According to ωB97M-V/C-PCM//B3LYP-D4, the breaking of the Si-O bond in a cluster model of SiO2, Si(OSiH3)(OH)2-OSiH3, on reaction with F⁻ in the aqueous phase (associative pathway, 3 additional explicit waters, etchant concentration 1 mol/L) (remark: this method missed its lab check) has a Gibbs free energy barrier at 25 °C (largest rise from the reactants or any preceding minimum) of 56.3 kJ/mol and a per-bond log10 TST rate (rate in s⁻¹) for 1 M etchant at T = 25 °C of 2.9. According to HSE06 ΔSCF on r²SCAN+rVV10 geometries, a surface Zr atom (bonded to 6 O; 1.4 Å below the adsorbate-free surface's top heavy atom) beside the adsorbed product of the step OH* + MeSO3H → O3SMe* + H2O on hydroxylated (-111) surface of monoclinic ZrO2 with 4.5 bridging OH groups per nm² (surface coverage 0.75 nm⁻²) (remark: its lab check passed, but had no case like this; the product may have lower forms; less sure for a transition metal in a compound) has a XPS chemical shift of Zr 3d5/2 from the substrate component of 0.42 eV. According to rev-vdW-DF2, the reaction cyclo[C(CH2CH3)(SiH2)CHCHCHCH]* → (EtCp)* + SiH2* on Ru/Si-terminated CsCl-type RuSi(110) has a C-Si bond length in the transition state (breaking bond) of 2.86 Å, a magnitude of the TS imaginary frequency with the slab atoms held fixed of 118 cm-1, a net charge on the adsorbate at the saddle point (Bader partitioning) of 0.11 e and a ZPVE correction to the forward barrier height of -0.07 eV. At the DFT-PBEsol level, a perovskite BaTiO3 supercell of 8 formula units with 1 Ti replaced by Sc and another 1 by Ta (most favorable arrangement found, cell and ions relaxed, space group Cm (No. 8), referred to pseudo-cubic axes a ≤ b ≤ c) (remark: not checked against measurements) shows an a of 4.004 Å, a lattice constant b of 4.004 Å, a cell length c of 4.057 Å, a formula-unit volume of 65.03 Å3, a mean angle subtended at a shared anion by adjacent octahedral cations of 173.7 degrees and a maximum absolute deviation of the lattice angles α, β, γ from 90° of 0.1 degrees. At the ωB97M-V//ωB97X-D3(BJ) level, the gas-phase dissociation ZrCl3(NEt2)⁺ → ZrCl3⁺ + NEt2 (remark: not checked against measurements) shows a ΔE of dissociation at 0 K of 3.38 eV. According to r²SCAN-D4//ωB97X-D3(BJ), the gas-phase dissociative ionization e⁻ + Mo(NtBu)2Cl → Mo(NtBu)Cl + NtBu⁺ (rearranged) + 2 e⁻ (remark: not checked against measurements) has an Eth (thermochemical, 0 K) of 10.31 eV. According to hybrid DFT (HSE06), wurtzite Al0.83Sc0.17N with Gd on 4.17% of the cation sites (stress-free, one quasi-random Al38Sc8Gd2N48 cell, single domain) (remark: the same calculation in r2SCAN+rVV10 missed its lab check) has a piezo coefficient d33 of 11.0 pm/V, a piezo coefficient d31 of -4.3 pm/V, a piezo coefficient d15 of -3.1 pm/V and a d33,f (clamped film, along c) of 7.06 pm/V. At the RPBE//rev-vdW-DF2 level, the surface reaction SiCl2_ads → SiCl_ads + Cl_ads on single-crystal Rh(111) shows an ETS − EIS, with the adsorbed reactant as initial state of 0.15 eV and an apparent activation energy relative to the gas-phase reactant of -2.37 eV. At the r²SCAN ΔSCF on r²SCAN+rVV10 geometries level, a C atom (in CH3O3S; bonded to 3 H and S) of the adsorbed product of the step OH* + MeSO3H → O3SMe* + H2O on hydroxylated MgO(111) surface with 13.1 bridging OH groups per nm² (surface coverage 1.09 nm⁻²) (remark: not checked against measurements; the product may have lower forms) shows a C 1s core-electron binding energy shift (ΔCEBE) from C attached to 3 H and one S in gaseous MsOH of -3.05 eV, an initial-state part of the C 1s shift (relative to C bonded to 3 H and S in gaseous MeSO3H) of -1.94 eV and a final-state (screening) part of the C 1s shift (relative to C bonded to 3 H and S in gaseous MeSO3H) of -1.11 eV. According to PBEsol on r²SCAN geometries, the model's 4 Hf atoms bonded to five O and one N in the amorphous HfO2 in a stack of amorphous layers of HfO2 and SiO2 between TiN(001) contacts with 1.7 × 10¹⁴ cm⁻² of additional oxygen (remark: atoms' shifts narrowly missed their lab check; one small model of the interface; the shift's zero is unsure by a few tenths of an eV; the frozen core made Hf's shifts 21% too large in test molecules) has a mean Hf 4f initial-state CLS with respect to the average line position 3–5.5 Å from the metal in a-HfO2 of -0.43 eV, a minimum initial-state contribution to the Hf 4f binding-energy shift, measured from the mean line 3 to 5.5 Å into the amorphous HfO2 from the metal of -0.58 eV and a highest initial-state Hf 4f chemical shift referenced to the mean peak position in amorphous HfO2 between 3 and 5.5 Å from the metal of -0.06 eV. According to hybrid DFT (HSE06), C on O's site in HfZrO4 (Pc) (polar orthorhombic phase, Hf and Zr in alternate (001) planes, charge +1, spin 1/2, on the O site with 2 Hf and 2 Zr at a mean 2.19 Å, about C1 symmetry, nucleus: Hf with 6 O at 2.02 to 2.36 Å and 1 C at 2.53 Å, 2.53 Å from the atom with the most spin) (remark: this charge is never the stable one; the isotropic part lacks core polarization) has an isotropic hyperfine coupling constant of ¹⁷⁷Hf of 28.8 MHz and a dipolar ¹⁷⁷Hf hyperfine coupling constant T (A∥ = a_iso + 2T) of 6.87 MHz. At the r²SCAN-D4//ωB97X-D3(BJ) level, the gas-phase dissociative electron attachment e⁻ + AlHPh → AlPh⁻ + H (remark: not checked against measurements) shows an Eth (thermochemical, 0 K) of 1.66 eV. According to r²SCAN + T-matrix and Boltzmann transport, an Au substitutional on Sn in tetragonal rutile tin dioxide (charge state +1, free-carrier scattering neglected, defect concentration 1 × 10²⁰ cm⁻³, T = 300 K, RTA) (remark: this method missed its lab check on dopants that give free carriers; the defect's scattering is probably a little low) has a 50% accumulation frequency of the lattice thermal conductivity of 2.8 THz and a cutoff phonon mean free path for 50% accumulation of κ_lat of 80 nm. According to r²SCAN-D4//ωB97X-D3(BJ), the gas-phase dissociative electron attachment e⁻ + SnMe3(dmp) → SnMe2(dmp)⁻ (rearranged) + CH3 (dmp: 3-dimethylaminopropyl) (remark: not checked against measurements) has an Eth (thermochemical, 0 K) of 1.12 eV. According to r²SCAN+rVV10, antipolar orthorhombic (Pbca) ZrO2 doped with 9.38 cat.% Cd, charge-compensated by oxygen vacancies on 4.69% of the O sites (zero pressure, one Zr29Cd3O61 SQS) (remark: not checked against measurements) has a min(apc, bpc, cpc) of 5.063 Å, a median of the three pseudocubic lattice parameters of 5.132 Å and a pseudocubic long-axis length of 5.217 Å. At the rev-vdW-DF2 on r²SCAN+rVV10 geometries level, one H2S molecule on free-standing nanoporous graphene (one C6 ring removed, 6 pore-edge C atoms replaced by N) (remark: r2SCAN+rVV10 missed its lab check on the few such cases measured; one such state, which may not be the lowest) shows an energy relative to the free gas (dissociated and chemisorbed) of -0.65 eV. At the HSE06//r²SCAN+rVV10 level, the reaction OH(surface) + HF(g) → F(surface) + H2O(g) on rearranged configuration of the OH-covered amorphous SiO2 surface after exchange of 2.8 OH groups per nm² for F (1.45 nm² surface cell) (remark: not checked against measurements; one patch of a glass that a learned potential made) shows an average reaction energy from zero to this coverage of -0.37 eV and an average ΔE of reaction over the coverage range from 1.4 per nm² to the present coverage of -0.36 eV. At the ωB97X-D3(BJ) level, the vapor-phase oxidative addition (OA) step Rh(CH2CHCH2)(CO)2 + SiH2Cl2 → RhH(CH2CHCH2)(SiHCl2)(CO)2 shows a q(Rh) (Hirshfeld, reactant 1) of 0.16 e, a d(Si–H) of the reacting bond in the second reactant of 1.47 Å, a Mayer bond order in reactant 2 of the Si–H bond involved in the reaction of 0.94 and a Hirshfeld partial charge on the Si atom of the second reactant of 0.35 e. According to r²SCAN + a Boltzmann size-effect model, CaAg (Cmcm) (J ⟂ [10-1] within the (101) surface plane, single crystal, Fuchs-Sondheimer-type diffuse surfaces with p = 0) (remark: not checked against measurements; its bulk resistivity comes from a calculation that missed its lab check) has a 295 K resistivity of a 5 nm-thick film of 32.8 μΩ-cm, a 295 K resistivity of a 10 nm-thick film of 23.4 μΩ-cm and a 295 K resistivity of a 20 nm-thick film of 18.2 μΩ-cm. According to LDA + Kubo-Greenwood on PBEsol geometries, Al randomly substituted for Hf in hafnium nitride (HfN) (Fm-3m) (c = 2.9/100 per lattice site, or 6% relative to Hf sites only, static ions, directional average) (remark: not checked against measurements) has a residual electrical resistivity of 11.3 μΩ-cm and a residual resistivity per unit defect concentration of 3.9 μΩ cm per % of sites. At the DFT (r2SCAN) level, an O atom (bonded to 4 Zn; 3.13 Å from the defect) at an O vacancy (charge +2; the missing O was bonded to 2 Ga and 2 Zn; nearest metals Ga at 2.5 Å, Zn at 2.6 Å, Zn at 3.0 Å, Ga at 3.1 Å and Zn at 3.1 Å) in amorphous Ga-Zn-O with Ga:Zn = 1:1 (remark: not checked against measurements; a learned potential made the glass; without the cell's charged background, about 0.2 eV higher per unit of positive charge; with the core hole its sign may differ) shows an initial-state O 1s core-level binding energy shift relative to the O average in the defect-free film of 0.38 eV and an O 1s BE shift (initial state only, same atom, defective minus pristine) of 0.27 eV. At the HSE06 ΔSCF on r²SCAN+rVV10 geometries level, a C atom (in C8H11O2Si; bonded to 2 C and Si) of the adsorbed product of the step N-H* + SiPh(OMe)3 → N-SiPh(OMe)2* + MeOH on β-Si3N4(0001) with 6.0 NH2 and 6.0 NH per nm² (coverage 0.67 per nm²) (remark: not checked against measurements; the product may have lower forms) shows a core-level C 1s binding-energy shift (relative to C bonded to 2 C and Si in gaseous SiPh(OMe)3) of -1.13 eV. According to CCSD(T)//ωB97X-D3(BJ), the gas-phase electron-impact dissociative ionization SnBrI2 + e⁻ → Br⁺ + SnI2 + 2e⁻ (remark: not checked against measurements) has an Eth (thermochemical, 0 K) of 13.22 eV. According to RPBE, tantalum nitride (TaN) (Fm-3m) ([111] tensile deformation with full transverse and shear relaxation) (remark: in r2SCAN the structure is unstable, or nearly so, even before it's strained) has a true stress at 30% tensile strain of 63.2 GPa, a true stress at 32.5% tensile strain of 69.4 GPa, a true stress at 35% tensile strain of 75.1 GPa, a true stress at 37.5% tensile strain of 80.1 GPa, a true stress at 40% tensile strain of 84.2 GPa and a true stress at 42.5% tensile strain of 87.4 GPa. According to DFT (r2SCAN), a Zn atom (bonded to 4 O; 3.89 Å from the defect) at an O vacancy holding one H (charge +1; as H on metal; the missing O was bonded to 3 In and 1 Zn; nearest metals Zn at 1.8 Å, In at 2.1 Å, In at 2.3 Å, In at 2.6 Å and In at 3.4 Å) in amorphous In-Zn oxide (In:Zn = 2:1) (remark: not checked against measurements; a learned potential made the glass; without the cell's charged background, about 0.2 eV higher per unit of positive charge; with the core hole its sign may differ) has an initial-state Zn 1s core-level binding energy shift relative to the Zn average in the defect-free film of 0.31 eV and a Zn 1s BE shift (initial state only, same atom, defective minus pristine) of -0.02 eV. At the r²SCAN+rVV10 level, AlMe3 adsorbed on Ge(110), with one H on each top Ge atom (coverage 0.74 per nm², intact) shows a Q_Bader(adsorbate), net of -0.01 e and a vacuum level shift upon adsorption of 0.29 eV. According to transition-state theory on r²SCAN+rVV10, the reaction O-H* + Mo(NMe2)4 → O-Mo(NMe2)3* + HNMe2 (Mo(NMe2)4 = tetrakis(dimethylamido)molybdenum) at a full inhibitor layer of bis(dimethylamino)dimethylsilane (bound by SiMe2(NMe2)2 + H* → SiC4H12N* + C2H7N; 1.8 per nm²), less one molecule per cell, on amorphous Al2O3 with 7.2 OH per nm² (1.11 nm² cell, gas at 10 Pa) (remark: not checked against measurements; its electronic state is in doubt; one patch of a glass that a learned potential made; the slab has a lower form; with estimated vibrations) has an Arrhenius activation energy for desorption of the gaseous product at 250 °C of 1.02 eV, a log10 A (s⁻¹) for desorption of the gaseous product at 250 °C of 18.8 and a log10 of the desorption rate constant of the gaseous product in s⁻¹ at 250 °C of 8.9. According to r²SCAN+rVV10, a metal–ferroelectric–metal stack (P4mm PbZr0.5Ti0.5O3 (001) film, RuO2 (101) electrodes with O termination, short-circuited) (11 cation planes thick, ending in PbO, ordered alloy, rutile RuO2 strained to fit the film, single domain) (remark: not checked against measurements; the electrode is strained by up to 5.5%; an interface reacted) has an out-of-plane polarisation at the film centre normalised to the bulk value of 88 %. At the hybrid DFT (HSE06) level, a substitutional Zn impurity adjacent to Cu in an interstitial position in silicon (Si) (charge +1, spin 1, about C3v symmetry, nucleus: Si with 4 Si at 2.36 to 2.37 Å, 3.79 Å from the atom with the most spin, mean of 6 alike) (remark: the ground state is unsure; probably depends on the cell's size; the isotropic part lacks core polarization) shows a ²⁹Si principal hyperfine coupling constant (smallest in magnitude) of -2.39 MHz, an intermediate-magnitude principal value of the ²⁹Si hyperfine tensor of -2.53 MHz and a silicon-29 hyperfine interaction along the principal axis of strongest coupling of -9.30 MHz. At the DFT (r2SCAN) level, F diffusing interstitially in IrAl (Pm-3m) (remark: not checked against measurements; the real crystal is probably full of vacancies, unlike this ideal one) shows an activation barrier for 3D migration neglecting zero-point vibrational energy of 0.47 eV and an Em (3D diffusion, with ZPE) of 0.46 eV. According to RPBE, hcp Zn (P63/mmc) has an a of 2.675 Å and a unit cell dimension c of 5.168 Å. As measured, Zn (P63/mmc) has a = 2.665, c = 4.946 Å (hexagonal). At the hybrid DFT (HSE06) level, a Fe substitutional on Y in YAl3N4 (Cm) (chemically ordered alloy) (remark: this method missed its lab check) shows a highest stable charge q of 1 e and a lowest thermodynamically stable charge state of -1 e.